Relaxed structures from a DFT study of Ru substituting for Ni at the (011) twin boundary in MnP-type NiSi

They can include metastable forms and reference structures, such as a clean host or a free molecule. Learned potentials proposed many of the starting structures, and made any amorphous part.

A periodic cell (Ni79RuSi80), relaxed in r2SCAN with the first 24 atoms held:
160
Lattice="5.111 6.4961 0 -5.111 6.4961 0 0 0 28.746" pbc="T T T"
Ni 1.278 2.086 0
Ni -1.278 2.733 0
Ni -1.278 5.334 0
Ni 3.833 5.334 0
Ni -3.833 5.981 0
Ni 1.278 5.981 0
Ni 1.278 8.582 0
Ni -1.278 9.229 0
Si -0.401 0.762 0.951
Si 0.401 4.01 0.951
Si -0.401 7.258 0.951
Si 0.401 10.507 0.951
Si -2.846 5.54 1.96
Si 2.265 5.54 1.96
Si -2.265 8.788 1.96
Si 2.846 8.788 1.96
Si -0.291 2.292 26.787
Si 0.291 5.54 26.787
Si -0.291 8.788 26.787
Si 0.291 12.036 26.787
Si -2.956 4.011 27.796
Si 2.155 4.01 27.796
Si -2.155 7.258 27.796
Si 2.956 7.258 27.796
Ni -1.217 4.212 2.685
Ni -3.893 7.46 2.685
Ni 1.218 7.46 2.686
Ni -1.218 10.709 2.686
Ni 1.317 3.663 3.069
Ni -1.315 6.911 3.07
Ni 3.796 6.912 3.07
Ni 1.317 10.159 3.069
Si -0.346 2.345 3.842
Si 0.348 5.593 3.843
Si -0.346 8.84 3.842
Si 0.347 12.089 3.842
Si -2.185 3.994 4.788
Si 2.925 3.994 4.789
Si -2.922 7.241 4.788
Si 2.188 7.24 4.789
Ni 1.242 2.695 5.585
Ni -1.239 5.942 5.587
Ni 3.871 5.942 5.586
Ni 1.243 9.19 5.583
Ni -1.316 2.11 5.925
Ni -3.792 5.357 5.924
Ni 1.319 5.358 5.928
Ni -1.316 8.606 5.926
Si 0.366 0.809 6.695
Si -0.358 4.055 6.7
Si 0.365 7.306 6.698
Si -0.357 10.551 6.699
Si -2.188 5.683 7.667
Si 2.92 5.683 7.666
Si -2.921 8.932 7.668
Si 2.194 8.937 7.666
Ni -1.238 7.631 8.44
Ni 3.876 7.631 8.437
Ni 1.242 10.887 8.449
Ni 1.241 4.383 8.452
Ni -1.307 3.795 8.778
Ni -3.795 7.047 8.773
Ni 1.317 7.047 8.773
Ni -1.315 10.291 8.774
Si 0.37 2.492 9.584
Si -0.367 5.748 9.578
Si 0.37 8.996 9.567
Si -0.372 12.243 9.572
Si -2.892 4.141 10.524
Si 2.219 4.139 10.531
Si -2.203 7.391 10.524
Si 2.915 7.395 10.521
Ni -1.237 2.826 11.306
Ni -3.873 6.063 11.272
Ni 1.247 6.079 11.276
Ni -1.227 9.321 11.293
Ni 1.344 2.267 11.673
Ni -1.334 5.525 11.686
Ni 3.783 5.533 11.681
Ni 1.341 8.77 11.657
Si -0.289 0.952 12.43
Si 0.303 4.199 12.404
Si -0.274 7.443 12.401
Si 0.296 10.688 12.407
Si -2.961 5.711 13.405
Si 2.154 5.749 13.405
Si -2.137 9.027 13.418
Si 2.94 8.989 13.416
Ni 1.277 3.862 14.374
Ni -1.291 4.421 14.36
Ni -1.23 7.013 14.365
Ni 3.784 7.013 14.382
Ru -3.834 7.687 14.373
Ni 1.277 7.669 14.372
Ni 1.277 10.256 14.374
Ni -1.265 10.917 14.384
Si -0.421 2.531 15.329
Si 0.4 5.749 15.342
Si -0.386 8.989 15.33
Si 0.403 12.207 15.342
Si -2.852 4.192 16.34
Si 2.252 4.2 16.343
Si -2.269 7.449 16.316
Si 2.828 7.443 16.345
Ni 1.21 2.268 17.073
Ni -1.229 5.534 17.065
Ni 3.888 5.525 17.062
Ni 1.214 8.77 17.09
Ni -1.32 9.322 17.441
Ni -1.33 2.826 17.454
Ni -3.795 6.064 17.475
Ni 1.307 6.08 17.471
Si -0.354 0.895 18.224
Si 0.336 4.14 18.215
Si -0.36 7.396 18.226
Si 0.335 10.638 18.222
Si -2.185 5.748 19.175
Si 2.922 5.749 19.169
Si -2.927 8.989 19.162
Si 2.185 8.996 19.18
Ni -1.241 3.795 19.974
Ni -3.872 7.047 19.974
Ni 1.238 7.048 19.974
Ni -1.249 10.292 19.969
Ni 1.313 4.384 20.295
Ni -1.321 7.632 20.31
Ni 3.792 7.632 20.307
Ni 1.313 10.887 20.297
Si 0.365 2.437 21.079
Si -0.365 5.683 21.08
Si 0.361 8.938 21.08
Si -0.368 12.18 21.08
Si -2.199 4.056 22.047
Si 2.913 4.056 22.047
Si 2.19 7.306 22.049
Si -2.922 7.305 22.052
Ni -1.24 2.111 22.821
Ni -3.875 5.357 22.822
Ni 1.236 5.358 22.819
Ni -1.24 8.606 22.823
Ni 1.312 2.695 23.162
Ni -1.316 5.943 23.16
Ni 3.795 5.942 23.16
Ni 1.312 9.19 23.163
Si 0.366 0.746 23.959
Si -0.37 3.994 23.958
Si 0.367 7.241 23.959
Si -0.37 10.49 23.959
Si -2.903 5.593 24.905
Si 2.207 5.592 24.904
Si -2.21 8.841 24.905
Si 2.902 8.841 24.905
Ni 1.239 3.663 25.678
Ni -1.24 6.912 25.677
Ni 3.871 6.912 25.677
Ni 1.239 10.159 25.678
Ni -1.338 4.213 26.061
Ni -3.774 7.46 26.062
Ni 1.337 7.46 26.061
Ni -1.338 10.709 26.061

A periodic cell (Ni79RuSi80), relaxed in r2SCAN with the first 24 atoms held:
160
Lattice="5.111 6.4961 0 -5.111 6.4961 0 0 0 28.746" pbc="T T T"
Ni 1.278 2.086 0
Ni -1.278 2.733 0
Ni -1.278 5.334 0
Ni 3.833 5.334 0
Ni -3.833 5.981 0
Ni 1.278 5.981 0
Ni 1.278 8.582 0
Ni -1.278 9.229 0
Si -0.401 0.762 0.951
Si 0.401 4.01 0.951
Si -0.401 7.258 0.951
Si 0.401 10.507 0.951
Si -2.846 5.54 1.96
Si 2.265 5.54 1.96
Si -2.265 8.788 1.96
Si 2.846 8.788 1.96
Si -0.291 2.292 26.787
Si 0.291 5.54 26.787
Si -0.291 8.788 26.787
Si 0.291 12.036 26.787
Si -2.956 4.011 27.796
Si 2.155 4.01 27.796
Si -2.155 7.258 27.796
Si 2.956 7.258 27.796
Ni -1.218 4.214 2.688
Ni -3.893 7.461 2.685
Ni 1.218 7.461 2.686
Ni -1.218 10.708 2.682
Ni 1.316 3.665 3.069
Ni -1.316 6.912 3.068
Ni 3.795 6.912 3.072
Ni 1.316 10.161 3.069
Si -0.348 2.346 3.842
Si 0.347 5.594 3.845
Si -0.349 8.842 3.845
Si 0.346 12.089 3.845
Si -2.187 3.998 4.79
Si 2.925 4 4.788
Si -2.921 7.246 4.789
Si 2.186 7.245 4.791
Ni 1.241 2.7 5.583
Ni -1.241 5.945 5.588
Ni 3.869 5.948 5.591
Ni 1.241 9.195 5.582
Ni -1.318 2.116 5.926
Ni -3.793 5.362 5.927
Ni 1.318 5.363 5.929
Ni -1.318 8.615 5.932
Si 0.363 0.816 6.694
Si -0.358 4.061 6.705
Si 0.36 7.31 6.704
Si -0.36 10.558 6.699
Si -2.193 5.692 7.672
Si 2.923 5.688 7.675
Si -2.928 8.935 7.669
Si 2.191 8.942 7.664
Ni -1.242 7.641 8.445
Ni 3.873 7.642 8.437
Ni 1.236 10.886 8.448
Ni 1.241 4.389 8.457
Ni -1.31 3.802 8.778
Ni -3.808 7.048 8.775
Ni 1.322 7.056 8.778
Ni -1.317 10.286 8.769
Si 0.37 2.498 9.593
Si -0.372 5.758 9.572
Si 0.368 8.997 9.577
Si -0.374 12.244 9.59
Si -2.897 4.151 10.522
Si 2.208 4.154 10.539
Si -2.219 7.399 10.522
Si 2.909 7.399 10.53
Ni -1.239 2.851 11.293
Ni -3.827 6.077 11.326
Ni 1.181 6.087 11.298
Ni -1.233 9.289 11.295
Ni 1.348 2.305 11.703
Ni -1.344 5.53 11.68
Ni 1.351 8.756 11.667
Ru 3.783 5.533 11.777
Si -0.265 1.011 12.423
Si 0.259 4.2 12.431
Si -0.301 7.454 12.419
Si 0.358 10.65 12.434
Si -2.931 5.724 13.449
Si 2.101 5.71 13.449
Si -2.138 8.988 13.426
Si 2.949 8.994 13.423
Ni 3.824 6.979 14.343
Ni 1.264 3.743 14.383
Ni -1.284 4.399 14.431
Ni -1.273 7.008 14.392
Ni -3.824 7.655 14.378
Ni 1.276 7.652 14.398
Ni 1.29 10.249 14.411
Ni -1.289 10.893 14.417
Si -0.405 2.449 15.316
Si 0.396 5.722 15.342
Si -0.407 8.978 15.34
Si 0.401 12.225 15.33
Si 2.273 4.182 16.334
Si -2.263 7.44 16.346
Si 2.843 7.426 16.316
Si -2.849 4.197 16.364
Ni 1.217 2.268 17.064
Ni -1.215 5.517 17.073
Ni 3.89 5.516 17.066
Ni 1.221 8.764 17.058
Ni -1.314 2.807 17.436
Ni -3.796 6.07 17.456
Ni 1.319 6.062 17.453
Ni -1.318 9.309 17.467
Si -0.348 0.887 18.219
Si 0.343 4.132 18.218
Si -0.34 7.383 18.225
Si 0.346 10.632 18.223
Si -2.186 5.74 19.173
Si 2.925 5.737 19.169
Si -2.929 8.986 19.171
Si 2.187 8.985 19.162
Ni -1.243 3.788 19.968
Ni -3.871 7.037 19.969
Ni 1.243 7.038 19.969
Ni -1.242 10.284 19.971
Ni 1.314 4.376 20.301
Ni -1.316 7.626 20.302
Ni 3.793 7.624 20.3
Ni 1.317 10.871 20.303
Si 0.362 2.428 21.079
Si -0.363 5.679 21.079
Si 0.366 8.924 21.079
Si -0.365 12.172 21.079
Si -2.193 4.051 22.047
Si 2.917 4.05 22.047
Si -2.918 7.299 22.047
Si 2.193 7.298 22.048
Ni -1.239 2.104 22.821
Ni -3.873 5.352 22.822
Ni 1.238 5.351 22.823
Ni -1.239 8.6 22.821
Ni 1.313 2.689 23.159
Ni -1.314 5.937 23.159
Ni 3.797 5.937 23.159
Ni 1.314 9.186 23.159
Si 0.368 0.741 23.957
Si -0.369 3.988 23.958
Si 0.368 7.237 23.957
Si -0.369 10.485 23.957
Si -2.901 5.591 24.905
Si 2.21 5.592 24.905
Si -2.209 8.839 24.904
Si 2.902 8.839 24.905
Ni 1.24 3.663 25.676
Ni -1.24 6.911 25.677
Ni 3.872 6.911 25.677
Ni 1.24 10.159 25.677
Ni -1.337 4.212 26.061
Ni -3.774 7.459 26.06
Ni 1.337 7.459 26.061
Ni -1.337 10.708 26.06

A periodic cell (Ni79RuSi80), relaxed in r2SCAN with the first 24 atoms held:
160
Lattice="5.111 6.4961 0 -5.111 6.4961 0 0 0 28.746" pbc="T T T"
Ni 1.278 2.086 0
Ni -1.278 2.733 0
Ni -1.278 5.334 0
Ni 3.833 5.334 0
Ni -3.833 5.981 0
Ni 1.278 5.981 0
Ni 1.278 8.582 0
Ni -1.278 9.229 0
Si -0.401 0.762 0.951
Si 0.401 4.01 0.951
Si -0.401 7.258 0.951
Si 0.401 10.507 0.951
Si -2.846 5.54 1.96
Si 2.265 5.54 1.96
Si -2.265 8.788 1.96
Si 2.846 8.788 1.96
Si -0.291 2.292 26.787
Si 0.291 5.54 26.787
Si -0.291 8.788 26.787
Si 0.291 12.036 26.787
Si -2.956 4.011 27.796
Si 2.155 4.01 27.796
Si -2.155 7.258 27.796
Si 2.956 7.258 27.796
Ni -1.216 4.214 2.684
Ni -3.894 7.459 2.681
Ni 1.218 7.46 2.685
Ni -1.219 10.71 2.686
Ni 1.317 3.664 3.067
Ni -1.316 6.912 3.069
Ni 3.795 6.912 3.07
Ni 1.316 10.16 3.068
Si -0.344 2.345 3.84
Si 0.348 5.593 3.846
Si -0.35 8.843 3.84
Si 0.345 12.089 3.841
Si -2.183 3.992 4.785
Si 2.919 3.998 4.791
Si -2.925 7.241 4.786
Si 2.189 7.243 4.791
Ni 1.24 2.696 5.586
Ni -1.244 5.938 5.586
Ni 3.869 5.939 5.592
Ni 1.24 9.197 5.575
Ni -1.313 2.11 5.921
Ni -3.793 5.354 5.919
Ni 1.315 5.363 5.933
Ni -1.326 8.609 5.922
Si 0.37 0.808 6.687
Si -0.349 4.052 6.711
Si 0.353 7.314 6.68
Si -0.358 10.546 6.701
Si -2.193 5.672 7.665
Si 2.926 5.667 7.678
Si -2.931 8.942 7.674
Si 2.192 8.92 7.655
Ni -1.253 7.628 8.438
Ni 3.886 7.62 8.422
Ni 1.243 10.866 8.438
Ni 1.237 4.388 8.484
Ni 1.309 7.054 8.72
Ni -1.318 3.777 8.775
Ni -3.797 7.034 8.762
Ni -1.304 10.266 8.779
Si 0.362 2.471 9.596
Si -0.41 5.749 9.556
Si 0.38 8.968 9.593
Si -0.351 12.222 9.564
Si -2.903 4.127 10.533
Si 2.222 4.062 10.543
Si -2.232 7.379 10.524
Si 2.937 7.409 10.498
Ni -1.231 2.813 11.313
Ru 1.235 6.046 11.261
Ni -3.879 6.061 11.306
Ni -1.234 9.288 11.305
Ni 1.34 2.23 11.719
Ni -1.387 5.502 11.695
Ni 3.815 5.512 11.662
Ni 1.332 8.799 11.707
Si -0.297 0.927 12.43
Si 0.288 4.167 12.431
Si -0.302 7.434 12.431
Si 0.28 10.681 12.427
Si -2.955 5.711 13.433
Si 2.151 5.718 13.442
Si -2.155 8.969 13.431
Si 2.955 8.958 13.429
Ni 1.27 3.722 14.407
Ni -1.277 4.384 14.394
Ni -1.283 6.996 14.389
Ni 3.83 6.992 14.395
Ni -3.834 7.635 14.384
Ni 1.28 7.645 14.416
Ni 1.277 10.233 14.377
Ni -1.29 10.888 14.405
Si -0.412 2.456 15.341
Si 0.396 5.713 15.335
Si -0.402 8.961 15.339
Si 0.401 12.207 15.326
Si -2.844 4.181 16.337
Si -2.268 7.434 16.345
Si 2.839 7.437 16.35
Si 2.269 4.192 16.352
Ni 1.217 2.277 17.057
Ni -1.222 5.513 17.074
Ni 3.896 5.518 17.069
Ni 1.214 8.765 17.079
Ni -1.32 2.815 17.463
Ni -3.796 6.06 17.45
Ni 1.313 6.062 17.457
Ni -1.316 9.311 17.46
Si -0.341 0.889 18.224
Si 0.342 4.136 18.23
Si -0.349 7.381 18.227
Si 0.344 10.632 18.226
Si -2.189 5.74 19.173
Si 2.924 5.739 19.171
Si -2.928 8.987 19.169
Si 2.183 8.988 19.178
Ni -1.243 3.791 19.975
Ni -3.871 7.038 19.974
Ni 1.24 7.037 19.972
Ni -1.244 10.286 19.973
Ni 1.315 4.375 20.31
Ni -1.319 7.625 20.307
Ni 3.793 7.626 20.304
Ni 1.315 10.875 20.307
Si 0.363 2.428 21.081
Si -0.365 5.678 21.083
Si 0.362 8.926 21.082
Si -0.366 12.175 21.082
Si 2.192 7.299 22.05
Si -2.195 4.052 22.051
Si 2.918 4.052 22.051
Si -2.919 7.3 22.052
Ni -1.239 2.105 22.823
Ni -3.874 5.353 22.824
Ni 1.238 5.353 22.826
Ni -1.239 8.6 22.824
Ni 1.313 2.691 23.16
Ni -1.315 5.939 23.162
Ni 3.796 5.939 23.161
Ni 1.313 9.186 23.162
Si 0.367 0.743 23.959
Si -0.37 3.989 23.96
Si 0.368 7.237 23.96
Si -0.369 10.485 23.959
Si -2.902 5.591 24.906
Si 2.21 5.592 24.907
Si -2.21 8.84 24.906
Si 2.901 8.839 24.906
Ni 1.239 3.663 25.677
Ni -1.24 6.911 25.678
Ni 3.872 6.911 25.678
Ni 1.239 10.159 25.677
Ni -1.337 4.211 26.063
Ni -3.774 7.46 26.062
Ni 1.337 7.46 26.062
Ni -1.337 10.708 26.062

A periodic cell (Ni79RuSi80), relaxed in r2SCAN with the first 24 atoms held:
160
Lattice="5.111 6.4961 0 -5.111 6.4961 0 0 0 28.746" pbc="T T T"
Ni 1.278 2.086 0
Ni -1.278 2.733 0
Ni -1.278 5.334 0
Ni 3.833 5.334 0
Ni -3.833 5.981 0
Ni 1.278 5.981 0
Ni 1.278 8.582 0
Ni -1.278 9.229 0
Si -0.401 0.762 0.951
Si 0.401 4.01 0.951
Si -0.401 7.258 0.951
Si 0.401 10.507 0.951
Si -2.846 5.54 1.96
Si 2.265 5.54 1.96
Si -2.265 8.788 1.96
Si 2.846 8.788 1.96
Si -0.291 2.292 26.787
Si 0.291 5.54 26.787
Si -0.291 8.788 26.787
Si 0.291 12.036 26.787
Si -2.956 4.011 27.796
Si 2.155 4.01 27.796
Si -2.155 7.258 27.796
Si 2.956 7.258 27.796
Ni -1.218 4.212 2.683
Ni -3.893 7.46 2.684
Ni 1.217 7.46 2.684
Ni -1.218 10.708 2.686
Ni 1.316 3.664 3.068
Ni -1.317 6.912 3.07
Ni 3.795 6.911 3.069
Ni 1.316 10.16 3.069
Si -0.347 2.344 3.84
Si 0.344 5.592 3.842
Si -0.347 8.84 3.842
Si 0.346 12.089 3.842
Si -2.188 3.994 4.787
Si 2.922 3.992 4.788
Si -2.924 7.241 4.788
Si 2.185 7.239 4.787
Ni 1.239 2.694 5.584
Ni -1.242 5.943 5.59
Ni 3.868 5.94 5.584
Ni 1.24 9.189 5.584
Ni -1.32 2.107 5.921
Ni -3.793 5.356 5.925
Ni 1.314 5.356 5.925
Ni -1.319 8.605 5.927
Si 0.36 0.807 6.692
Si -0.364 4.053 6.696
Si 0.361 7.305 6.699
Si -0.36 10.551 6.698
Si -2.188 5.679 7.669
Si 2.915 5.678 7.664
Si -2.927 8.93 7.667
Si 2.191 8.93 7.664
Ni 1.231 4.381 8.446
Ni -1.245 7.626 8.445
Ni 3.872 7.627 8.434
Ni 1.242 10.881 8.445
Ni -1.314 3.79 8.773
Ni -3.8 7.041 8.77
Ni 1.31 7.039 8.775
Ni -1.318 10.283 8.77
Si 0.361 2.49 9.583
Si -0.378 5.741 9.595
Si 0.374 8.994 9.56
Si -0.374 12.236 9.563
Si -2.887 4.138 10.527
Si 2.205 4.127 10.516
Si -2.229 7.378 10.526
Si 2.91 7.382 10.52
Ni -1.239 2.813 11.306
Ni -3.891 6.046 11.286
Ni 1.252 6.054 11.283
Ni -1.242 9.311 11.273
Ni 1.331 2.268 11.686
Ni -1.344 5.53 11.71
Ni 3.777 5.502 11.657
Ni 1.346 8.761 11.658
Si -0.295 0.925 12.41
Si 0.279 4.188 12.425
Si -0.274 7.45 12.365
Si 0.269 10.654 12.42
Si -3.012 5.642 13.411
Si 2.175 5.688 13.4
Si -2.149 8.935 13.408
Si 2.946 8.923 13.422
Ni 1.299 3.707 14.362
Ni -1.278 4.293 14.37
Ru -1.278 6.902 14.374
Ni 3.832 6.959 14.375
Ni -3.889 7.598 14.351
Ni 1.331 7.598 14.398
Ni 1.254 10.203 14.388
Ni -1.279 10.864 14.372
Si -0.394 2.428 15.325
Si 0.455 5.641 15.338
Si -0.409 8.935 15.34
Si 0.378 12.184 15.349
Si -2.835 4.19 16.323
Si 2.286 4.16 16.327
Si 2.85 7.423 16.339
Si -2.283 7.451 16.382
Ni -1.213 5.532 17.038
Ni 1.208 2.267 17.087
Ni 3.888 5.504 17.091
Ni 1.223 8.766 17.061
Ni -1.318 2.815 17.442
Ni 1.334 6.048 17.462
Ni -3.809 6.056 17.464
Ni -1.315 9.312 17.474
Si -0.355 0.888 18.227
Si 0.331 4.14 18.219
Si -0.328 7.38 18.221
Si 0.349 10.625 18.232
Si -2.179 5.743 19.153
Si 2.929 5.742 19.185
Si -2.931 8.995 19.186
Si 2.192 8.987 19.164
Ni -1.242 3.792 19.974
Ni -3.867 7.041 19.972
Ni 1.244 7.043 19.977
Ni -1.239 10.285 19.977
Ni 1.312 4.387 20.301
Ni -1.312 7.629 20.302
Ni 3.794 7.629 20.312
Ni 1.323 10.879 20.302
Si 0.364 2.436 21.083
Si -0.369 5.681 21.077
Si 0.37 8.931 21.08
Si -0.361 12.175 21.083
Si 2.915 4.057 22.049
Si -2.917 7.306 22.048
Si -2.192 4.055 22.051
Si 2.195 7.304 22.055
Ni -1.236 2.109 22.825
Ni -3.87 5.358 22.822
Ni 1.237 5.358 22.821
Ni -1.237 8.607 22.82
Ni 1.315 2.695 23.163
Ni -1.314 5.945 23.157
Ni 3.798 5.941 23.162
Ni 1.315 9.192 23.163
Si 0.37 0.745 23.96
Si -0.368 3.995 23.959
Si 0.369 7.242 23.958
Si -0.367 10.489 23.959
Si -2.9 5.592 24.905
Si 2.209 5.593 24.905
Si -2.209 8.841 24.905
Si 2.903 8.841 24.906
Ni 1.24 3.664 25.678
Ni -1.239 6.913 25.677
Ni 3.872 6.911 25.678
Ni 1.24 10.161 25.678
Ni -1.337 4.212 26.063
Ni -3.773 7.46 26.064
Ni 1.337 7.46 26.062
Ni -1.337 10.709 26.061

A slab (Ni79RuSi80), relaxed in r2SCAN with the first 24 atoms held:
160
Lattice="5.111 6.4961 0 -5.111 6.4961 0 0 0 40.47" pbc="T T F"
Si -0.293 2.347 19.711
Si 0.298 5.595 19.711
Si -0.293 8.843 19.711
Si 0.298 12.091 19.711
Si -2.95 4.055 20.719
Si 2.161 4.055 20.719
Si -2.156 7.303 20.719
Si 2.955 7.303 20.719
Ni 1.278 2.13 21.662
Ni -1.276 2.772 21.68
Ni -1.273 5.379 21.662
Ni 3.838 5.378 21.662
Ni -3.829 6.02 21.68
Ni 1.282 6.02 21.68
Ni 1.278 8.627 21.662
Ni -1.276 9.268 21.68
Si -0.399 0.802 22.62
Si 0.404 4.05 22.62
Si -0.399 7.298 22.62
Si 0.404 10.546 22.62
Si -2.842 5.568 23.636
Si 2.269 5.568 23.636
Si -2.263 8.816 23.636
Si 2.848 8.816 23.636
Si -2.951 5.669 6.474
Si 2.146 5.655 6.506
Si 2.975 8.931 6.464
Si -2.159 8.961 6.534
Ni -1.265 6.991 7.217
Ni 1.273 3.733 7.318
Ni 3.827 6.97 7.26
Ni 1.297 10.231 7.252
Ni -3.768 7.602 7.402
Ni 1.352 7.618 7.441
Ni -1.334 4.377 7.484
Ni -1.332 10.872 7.526
Si -0.378 2.413 8.174
Si 0.34 5.71 8.21
Si -0.313 8.926 8.172
Si 0.369 12.191 8.201
Si -2.884 4.205 9.241
Si -2.18 7.39 9.209
Si 2.865 7.444 9.229
Si 2.221 4.264 9.266
Ru 1.245 2.263 9.964
Ni -1.215 5.502 10.041
Ni 3.886 5.531 10.012
Ni 1.231 8.762 10.013
Ni -1.36 2.844 10.34
Ni -1.264 9.334 10.29
Ni -3.798 6.033 10.353
Ni 1.309 6.119 10.358
Si -0.364 0.899 11.117
Si 0.364 4.161 11.133
Si -0.358 7.412 11.133
Si 0.349 10.636 11.129
Si -2.192 5.8 12.096
Si 2.914 5.793 12.085
Si -2.901 9.046 12.095
Si 2.203 9.047 12.091
Ni -1.229 3.861 12.883
Ni -3.871 7.097 12.883
Ni 1.244 7.103 12.884
Ni -1.244 10.35 12.894
Ni 1.322 4.447 13.226
Ni -1.313 7.687 13.217
Ni 3.797 7.688 13.203
Ni 1.316 10.939 13.201
Si 0.367 2.495 13.992
Si -0.36 5.746 14.004
Si 0.368 8.994 13.992
Si -0.362 12.242 13.996
Si -2.197 4.112 14.958
Si 2.92 4.115 14.974
Si -2.912 7.361 14.96
Si 2.203 7.358 14.959
Ni -1.236 2.167 15.736
Ni -3.87 5.419 15.733
Ni 1.24 5.416 15.741
Ni -1.234 8.662 15.738
Ni 1.316 2.748 16.082
Ni -1.313 5.996 16.09
Ni 3.801 5.998 16.089
Ni 1.318 9.243 16.084
Si 0.37 0.803 16.877
Si -0.365 4.048 16.875
Si 0.369 7.297 16.875
Si -0.359 10.546 16.877
Si -2.906 5.647 17.824
Si 2.207 5.648 17.826
Si -2.203 8.896 17.824
Si 2.908 8.896 17.823
Ni 1.243 3.715 18.599
Ni -1.238 6.965 18.601
Ni 3.874 6.965 18.602
Ni 1.243 10.211 18.603
Ni -1.333 4.271 18.976
Ni -3.772 7.518 18.979
Ni 1.339 7.519 18.976
Ni -1.333 10.767 18.978
Ni -1.215 4.238 24.356
Ni -3.89 7.486 24.355
Ni 1.221 7.486 24.356
Ni -1.215 10.734 24.356
Ni 1.318 3.692 24.744
Ni -1.312 6.94 24.744
Ni 3.799 6.94 24.744
Ni 1.318 10.188 24.744
Si -0.339 2.37 25.516
Si 0.346 5.619 25.516
Si -0.339 8.866 25.516
Si 0.345 12.115 25.516
Si -2.186 4.017 26.465
Si 2.925 4.017 26.465
Si -2.919 7.265 26.465
Si 2.192 7.265 26.465
Ni 1.244 2.713 27.268
Ni -1.238 5.962 27.268
Ni 3.873 5.962 27.268
Ni 1.244 9.21 27.267
Ni -1.315 2.131 27.596
Ni -3.79 5.379 27.596
Ni 1.321 5.379 27.596
Ni -1.315 8.627 27.596
Si 0.357 0.825 28.376
Si -0.351 4.073 28.377
Si 0.357 7.321 28.376
Si -0.351 10.569 28.377
Si -2.192 5.673 29.346
Si 2.919 5.673 29.346
Si -2.913 8.921 29.345
Si 2.198 8.921 29.345
Ni 1.252 4.364 30.131
Ni -1.246 7.612 30.131
Ni 3.865 7.612 30.131
Ni 1.252 10.86 30.131
Ni -1.32 3.783 30.439
Ni -3.785 7.031 30.439
Ni 1.326 7.031 30.439
Ni -1.32 10.279 30.439
Si 0.34 2.471 31.21
Si -0.333 5.719 31.21
Si 0.34 8.967 31.211
Si -0.334 12.215 31.21
Si -2.898 3.953 32.262
Si 2.213 3.953 32.262
Si -2.207 7.201 32.262
Si 2.904 7.201 32.262
Ni -1.206 2.641 32.953
Ni -3.9 5.889 32.954
Ni 1.212 5.889 32.954
Ni -1.206 9.137 32.953
Ni 1.279 2.007 33.19
Ni -1.272 5.254 33.19
Ni 3.839 5.254 33.19
Ni 1.279 8.503 33.19
Si -0.4 0.705 33.965
Si 0.406 3.953 33.966
Si -0.4 7.201 33.965
Si 0.406 10.449 33.965
